Relaxed structures from a DFT study of Sc on Al's site next to a vacancy of Al in AlN (P63mc)

They can include metastable forms, forms that only their symmetry keeps from distorting, and reference structures, such as a clean host or a free molecule. Many lattices were held, and may come from another functional. Learned potentials proposed many of the starting structures, and made any amorphous part.

A supercell with the defect (78 Al, 80 N and 1 Sc atoms, net moment 3 μB), relaxed in HSE06:
159
Lattice="-12.4285 0 0 6.2142 -5.3817 9.9579 -1.5536 13.4542 0" pbc="T T T"
Al -12.422 1.792 0.004
Al -9.319 1.795 0.006
Al -6.216 1.798 0.01
Al -10.872 4.482 0.001
Al -7.771 4.489 0.005
Al -4.66 4.488 -0.001
Al -1.549 4.488 -0.001
Al -12.424 7.177 0.005
Al -6.216 7.176 0.003
Al -3.107 7.174 0.002
Al -10.877 9.867 0
Al -4.661 9.861 0.001
Al -1.553 9.865 0.003
Al -6.213 12.552 0.008
N -10.877 -0.898 1.888
N -7.761 -0.899 1.888
N -4.661 -0.906 1.908
N -1.558 -0.896 1.895
N -9.319 1.788 1.905
N -6.221 1.799 1.908
N -3.099 1.8 1.896
N 0.004 1.791 1.903
N -10.872 4.476 1.899
N -7.77 4.486 1.903
N -4.662 4.487 1.9
N -1.551 4.482 1.897
N -9.322 7.17 1.888
N -6.219 7.175 1.903
N -3.109 7.173 1.898
N 0.004 7.173 1.906
N -10.882 9.863 1.916
N -7.77 9.868 1.889
N -4.665 9.864 1.897
N -1.554 9.868 1.904
Al -10.873 0.893 2.491
Al -7.765 0.893 2.492
Al -4.657 0.899 2.469
Al -1.555 0.9 2.484
Al -9.318 3.582 2.491
Al -6.215 3.591 2.49
Al -3.107 3.588 2.483
Al 0.001 3.585 2.487
Al -10.867 6.269 2.479
Al -7.771 6.279 2.493
Al -4.664 6.279 2.491
Al -1.558 6.273 2.479
Al -9.326 8.969 2.46
Al -6.22 8.97 2.488
Al -3.114 8.967 2.478
Al 0 8.969 2.495
Al -10.873 11.658 2.459
Al -7.768 11.658 2.488
Al -4.661 11.658 2.487
Al -1.556 11.67 2.476
N -9.319 -1.567 4.332
N -9.134 8.857 4.332
N -6.206 -1.789 4.392
N -3.107 -1.792 4.39
N -0.016 -1.766 4.372
N -7.755 0.904 4.391
N -4.659 0.899 4.38
N -1.559 0.907 4.385
N 1.547 0.905 4.393
N -9.314 3.574 4.39
N -6.21 3.591 4.39
N -3.116 3.585 4.384
N -0.003 3.586 4.389
N 1.568 6.247 4.374
N -7.765 6.265 4.395
N -4.665 6.281 4.392
N -1.575 6.251 4.373
N -0.204 8.85 4.392
N -6.214 8.969 4.386
N -3.137 8.964 4.371
Al -7.721 -0.879 5.012
Al -4.654 -0.888 4.976
Al -1.569 -0.879 4.979
Al 1.51 -0.882 5.008
Al -9.316 1.782 4.982
Al -6.204 1.801 4.975
Al -3.114 1.796 4.974
Al -0.007 1.796 4.979
Al -7.764 4.472 4.981
Al -4.661 4.488 4.977
Al -1.565 4.464 4.978
Al 1.561 4.457 4.98
Al -9.33 7.128 5.007
Al 0.003 7.068 4.973
Al -6.219 7.176 4.98
Al -3.109 7.175 4.974
Al -7.739 9.896 5.011
Al -4.674 9.871 4.981
Al -1.639 9.922 4.974
N -0.15 -3.487 6.834
N 0.009 6.987 6.831
N -6.169 -3.579 6.889
N -3.13 -3.582 6.877
N 3.27 -3.493 6.927
N -7.73 -0.856 6.891
N -4.659 -0.891 6.877
N -1.576 -0.863 6.877
N 1.545 -0.89 6.893
N -6.204 1.807 6.878
N -3.118 1.796 6.877
N -0.002 1.79 6.878
N 3.114 1.783 6.883
N -1.571 4.447 6.878
N 1.572 4.442 6.878
N -7.764 4.478 6.883
N -4.66 4.489 6.88
N -9.319 7.16 6.893
N -6.212 7.173 6.883
N -3.101 7.179 6.879
Sc 0.022 8.979 7.328
Al -6.204 -1.789 7.48
Al -3.111 -1.788 7.467
Al -0.035 -1.751 7.48
Al 3.143 -1.744 7.452
Al -7.751 0.918 7.478
Al -4.662 0.898 7.468
Al -1.564 0.914 7.469
Al 1.553 0.905 7.474
Al -6.208 3.593 7.471
Al -3.12 3.578 7.471
Al 0 3.579 7.465
Al 3.119 3.571 7.473
Al -1.565 6.233 7.465
Al 1.572 6.224 7.478
Al -7.76 6.27 7.473
Al -4.657 6.28 7.467
Al -9.265 8.974 7.453
Al -6.204 8.966 7.479
Al -3.144 8.981 7.47
N -4.653 -4.485 9.374
N -1.555 -4.482 9.368
N 1.554 -4.485 9.437
N 4.677 -4.489 9.368
N -6.21 -1.794 9.376
N -3.105 -1.794 9.369
N -0.004 -1.785 9.376
N 3.111 -1.776 9.368
N -4.662 0.895 9.369
N -1.555 0.901 9.369
N 1.552 0.903 9.372
N 4.666 0.905 9.377
N -6.212 3.589 9.374
N -3.113 3.587 9.374
N 0 3.586 9.366
N 3.111 3.586 9.374
N -7.765 6.275 9.371
N -4.657 6.278 9.371
N -1.553 6.274 9.363
N 1.556 6.27 9.373
Al 3.119 -3.58 9.945
Al -3.1 7.178 9.95
Al -3.108 1.79 9.953
Al -1.552 4.483 9.952
Al -6.213 7.177 9.953
Al 3.107 7.175 9.953

A supercell with the defect (78 Al, 80 N and 1 Sc atoms, net moment 1 μB), relaxed in HSE06:
159
Lattice="-12.4285 0 0 6.2142 -5.3817 9.9579 -1.5536 13.4542 0" pbc="T T T"
Al -12.428 1.797 0.012
Al -9.323 1.794 0.006
Al -6.219 1.793 0.005
Al -10.871 4.484 0.003
Al -7.77 4.482 0.001
Al -4.663 4.493 0.004
Al -1.557 4.487 0.001
Al -9.32 7.173 0
Al -6.217 7.175 0.002
Al -3.107 7.176 0.004
Al -7.766 9.868 0
Al -4.66 9.861 0.001
Al -3.109 12.552 0.012
N -10.884 -0.896 1.884
N -7.762 -0.894 1.883
N -4.656 -0.897 1.899
N -1.553 -0.909 1.912
N -9.322 1.789 1.906
N -6.218 1.794 1.904
N -3.117 1.803 1.898
N 0.007 1.798 1.91
N -10.872 4.479 1.9
N -7.77 4.478 1.899
N -4.664 4.491 1.905
N -1.552 4.487 1.903
N -9.321 7.17 1.9
N -6.214 7.173 1.899
N -3.103 7.177 1.904
N 0.002 7.169 1.886
N -10.866 9.864 1.921
N -7.765 9.869 1.9
N -4.656 9.863 1.898
N -1.552 9.869 1.887
Al 0.002 8.967 2.448
Al -10.875 11.668 2.437
Al -10.877 0.895 2.491
Al -7.766 0.896 2.49
Al -4.659 0.901 2.483
Al -1.56 0.9 2.466
Al -9.321 3.583 2.492
Al -6.212 3.587 2.488
Al -3.109 3.59 2.485
Al -0.001 3.588 2.489
Al -10.88 6.27 2.477
Al -7.762 6.269 2.479
Al -4.658 6.281 2.493
Al -1.55 6.278 2.491
Al -9.314 8.966 2.477
Al -6.206 8.967 2.478
Al -3.101 8.971 2.488
Al -7.764 11.67 2.474
Al -4.661 11.657 2.489
Al -1.553 11.658 2.489
N -9.322 -1.531 4.311
N -0.203 8.847 4.321
N -6.201 -1.769 4.371
N -3.107 -1.795 4.391
N -0.005 -1.79 4.393
N -7.758 0.908 4.392
N -4.656 0.904 4.386
N -1.559 0.898 4.379
N 1.544 0.907 4.391
N -9.32 3.581 4.393
N -6.204 3.584 4.388
N -3.109 3.59 4.388
N -0.009 3.585 4.389
N -7.744 6.247 4.374
N 1.54 6.25 4.373
N -4.656 6.281 4.394
N -1.556 6.268 4.393
N -9.096 8.836 4.374
N -6.184 8.963 4.371
N -3.106 8.97 4.387
Al -7.716 -0.873 5.014
Al -4.644 -0.88 4.979
Al -1.562 -0.888 4.977
Al 1.502 -0.871 5.019
Al -9.322 1.786 4.982
Al -6.202 1.798 4.981
Al -3.105 1.799 4.973
Al -0.014 1.797 4.976
Al -7.756 4.459 4.981
Al -4.657 4.487 4.978
Al -1.559 4.477 4.981
Al 1.547 4.458 4.981
Al -9.322 7.06 4.98
Al 0.008 7.123 5.014
Al -6.212 7.173 4.976
Al -3.103 7.178 4.982
Al -7.675 9.923 4.982
Al -4.647 9.869 4.983
Al -1.586 9.897 5.019
N -6.066 -3.489 6.835
N -9.331 6.988 6.833
N -3.084 -3.585 6.878
N -0.039 -3.579 6.894
N 2.962 -3.504 6.916
N -7.759 -0.893 6.893
N -4.637 -0.865 6.877
N -1.556 -0.892 6.878
N 1.523 -0.859 6.893
N -6.207 1.788 6.882
N -3.102 1.805 6.878
N -0.013 1.794 6.878
N 3.106 1.787 6.88
N -7.75 4.446 6.88
N 1.535 4.443 6.879
N -4.659 4.484 6.882
N -1.558 4.485 6.882
N -6.22 7.177 6.88
N -3.109 7.174 6.885
N 0 7.163 6.895
Sc 3.073 8.985 7.344
Al -6.181 -1.754 7.481
Al -3.102 -1.792 7.467
Al -0.006 -1.789 7.483
Al 3.073 -1.773 7.456
Al -7.767 0.901 7.474
Al -4.647 0.91 7.47
Al -1.557 0.896 7.469
Al 1.543 0.916 7.478
Al -6.202 3.575 7.473
Al -3.106 3.591 7.47
Al -0.015 3.576 7.473
Al 3.107 3.578 7.465
Al -7.758 6.234 7.466
Al 1.536 6.226 7.48
Al -4.663 6.277 7.468
Al -1.558 6.276 7.474
Al -6.18 8.981 7.471
Al -3.112 8.967 7.48
Al -0.03 8.988 7.457
N -4.659 -4.481 9.369
N -1.561 -4.484 9.375
N 1.532 -4.491 9.377
N -6.211 -1.786 9.377
N -3.107 -1.795 9.369
N -0.002 -1.791 9.379
N 3.102 -1.77 9.377
N -4.656 0.898 9.37
N -1.555 0.896 9.371
N 1.551 0.908 9.375
N 4.66 0.902 9.37
N -6.208 3.587 9.377
N -3.107 3.588 9.375
N -0.004 3.586 9.373
N 3.107 3.586 9.366
N -7.769 6.273 9.363
N -4.663 6.277 9.373
N -1.556 6.276 9.371
N 1.551 6.27 9.375
N 4.661 -4.487 9.452
Al 3.093 -3.579 9.94
Al 4.658 4.483 9.95
Al -6.224 7.179 9.946
Al -3.105 7.179 9.948
Al -6.213 1.787 9.95
Al -4.657 4.484 9.955
Al -0.001 7.178 9.956
